Computed values

| crystal | system | functional | result |
|---|---|---|---|
| pre-reaction complex for the gas-phase abstraction reaction BBr3 + SiCl3 → BBr2 + SiBrCl3 | spin-1/2 state | ωB97X-D3(BJ) | r(B–Br) of the scissile bond 1.94 angstrom; Mayer bond index of the B-Br bond that the reaction cleaves 1.24; Si–Br distance (bond formed in the reaction) 3.14 angstrom; bond order (Mayer) of the Si–Br bond formed on going from reactants to products 0.11 |
| gaseous BBr2 | - | PBE0-D3(BJ) | B-Br bond length (central atom to ligand) 1.876 angstrom; IAO charge on the central B -0.10 e; QTAIM atomic charge q(B) at the central atom 1.17 e |
| gaseous BBr2⁺ | singlet, cation of: boron dibromide | ωB97X-D3(BJ) | distance between the central B atom and a coordinating Br atom 1.760 angstrom; angle subtended at B by two Br atoms 180 ° |
| entrance-channel complex of the gas-phase BBr3 + N2H4 → BBr2NHNH2 + HBr protolysis | multiplicity = 1 | ωB97X-D3(BJ) | r(B–Br) of the scissile bond 1.99 angstrom; Mayer bond index of the B-Br bond that the reaction cleaves 1.16; r(H–N) of the scissile bond 1.02 angstrom; Mayer bond index of the H-N bond that the reaction cleaves 0.97; B–N distance (bond formed in the reaction) 1.60 angstrom; bond order (Mayer) of the B–N bond formed on going from reactants to products 0.94 |
| transition state for gas-phase ligand exchange between BBr3 and BH3 to give BHBr2 and BH2Br | step 2 of 2 on the singlet surface | ωB97X-D3(BJ) | B–Br distance (bond formed in the reaction) 1.94 angstrom; bond order (Mayer) of the B–Br bond formed on going from reactants to products 1.16 |
| silyl-transfer reaction BBr3 + SiH4 → BBr2SiH3 + HBr in the gas phase | - | ωB97X-D3(BJ) | d(B-Br) for the reacting bond of reactant 1 1.89 angstrom; B–Br Mayer bond order in the first reactant (reacting bond) 1.38; B partial charge in the first reactant (Hirshfeld scheme) 0.09 e; R_H–Si (reacting bond in reactant 2) 1.48 angstrom; Mayer bond order of the reacting H-Si bond in the second reactant 0.96 |
| intermediate complex in the ligand exchange TiBr4 + BH3 → TiHBr3 + BH2Br in the gas phase | S = 0, new bonds formed and old bonds not yet broken | ωB97X-D3(BJ) | B–Br distance (bond formed in the reaction) 2.04 angstrom; bond order (Mayer) of the B–Br bond formed on going from reactants to products 0.88 |
| gaseous BBr3(PMe3) | - | PBE0-D3(BJ) | B-Br bond length (central atom to ligand) 2.002 angstrom; B-P bond length (central atom to ligand) 1.942 angstrom; IAO charge on the central B -0.26 e; QTAIM atomic charge q(B) at the central atom 1.38 e |
| product complex for the gas-phase ligand-exchange reaction BBr3 + AlH3 → BHBr2 + AlH2Br | multiplicity = 1 | ωB97X-D3(BJ) | r(B–Br) of the scissile bond 4.02 angstrom; Mayer bond index of the B-Br bond that the reaction cleaves 0.00; r(Al–H) of the scissile bond 3.33 angstrom; Mayer bond index of the Al-H bond that the reaction cleaves 0.00; B–H distance (bond formed in the reaction) 1.19 angstrom; bond order (Mayer) of the B–H bond formed on going from reactants to products 0.99 |
| BBr3 + SiCl2 → BBr2SiBrCl2 (insertion, gas phase) | - | ωB97X-D3(BJ) | internuclear distance R(B-Br) of the ruptured bond in the reaction product 3.35 angstrom; BO_Mayer(B–Br) of the broken bond in the product 0.04; r_B–Si (new bond, product geometry) 2.00 angstrom; Mayer bond order between the newly bonded B and Si atoms in the product 0.91; r_Si–Br (new bond, product geometry) 2.20 angstrom; Mayer bond order between the newly bonded Si and Br atoms in the product 1.20 |
| gaseous BBr3(C2H4) | - | PBE0-D3(BJ) | B-Br bond length (central atom to ligand) 1.897 angstrom; B-C bond length (central atom to ligand) 3.514 angstrom; IAO charge on the central B -0.04 e; QTAIM atomic charge q(B) at the central atom 1.68 e |
| the transition state of the gas-phase protolysis BBr3 + CH3OH → BBr2OCH3 + HBr | singlet path | ωB97X-D3(BJ) | length of the breaking B–Br bond 2.55 angstrom; Mayer bond order (MBO) of the B–Br bond being broken 0.50; length of the breaking H–O bond 1.19 angstrom; Mayer bond order (MBO) of the H–O bond being broken 0.44; r_B–O (forming bond) 1.46 angstrom; Mayer bond order of the forming B-O bond 0.99 |